Calculated properties

formula	symmetry	system	theory	E<sub>f</sub> [eV/atom]	lab value
ZrO<sub>2</sub>	P4<sub>2</sub>/nmc, no. 137	-	PBE	-3.38	ZrO2 (monoclinic, P21/c): formation enthalpy = -258.5 kcal/mol (298 K)
MnCrF<sub>6</sub>	C2/c, no. 15	-	r2SCAN+U	-2.86	-
BeVAsO<sub>6</sub>	P1, no. 1	-	r2SCAN	-2.05	-
K2TeI4	P4/mmm	-	r2SCAN	-1.01	-
Ti<sub>2</sub>CuZn	Fm-3m, no. 225	-	r2SCAN	-0.14	-
AlReTcO<sub>6</sub>	P4<sub>2</sub>nm, no. 102	-	r2SCAN	-2.13	-
Nb<sub>2</sub>AuC	P6<sub>3</sub>/mmc, no. 194	-	r2SCAN	-0.47	-
Ca2CdS3	Immm	-	r2SCAN+rVV10	-1.89	-
KCu<sub>3</sub>S<sub>2</sub>	P-3m1, no. 164	no spin	PBE	-0.53	-
BaNi2P4	Immm	-	r2SCAN	-0.76	-
As2O3	P42/nmc	-	r2SCAN+D4	-1.20	As4O6 (monoclinic, P21/c): formation enthalpy = -313 kcal/mol (298 K)
Ga<sub>2</sub>SeS	P6<sub>3</sub>mc, no. 186	-	r2SCAN+rVV10	-0.71	-
GaCrSe2	Fd-3m	-	PBE	-0.38	-
LuZrCo<sub>2</sub>Si<sub>6</sub>	Amm2, no. 38	-	r2SCAN	-0.60	-
Ta<sub>3</sub>GaC<sub>2</sub>	P-3m1, no. 164	-	r2SCAN	-0.55	-
Li<sub>7</sub>Lu<sub>3</sub>Cu<sub>2</sub>As<sub>6</sub>	P-3m1, no. 164	-	r2SCAN	-1.00	-
NH<sub>4</sub>Br<sub>2</sub>	I4mm, no. 107	-	r2SCAN+rVV10	-0.49	-
RbSCN	Cm	-	r2SCAN	-0.50	RbSCN (Pbcm): formation enthalpy = -54 kcal/mol, or -0.585 eV/atom (thiocyanate)
D03 YMg<sub>3</sub>	-	-	PBEsol	-0.09	-
Ni<sub>4</sub>Be<sub>2</sub>Al<sub>3</sub>	I4/mmm, no. 139	-	PBE	-0.53	-
Eu2Ir2Si	C2/c	-	r2SCAN	-0.79	-
Li<sub>3</sub>Co<sub>5</sub>O<sub>8</sub>	R-3m, no. 166	-	r2SCAN	-1.56	-
elpasolite K<sub>2</sub>NaTiF<sub>6</sub>	-	-	PBE	-3.06	-
CeCoSi	P4/nmm, no. 129	-	PBE	-0.66	-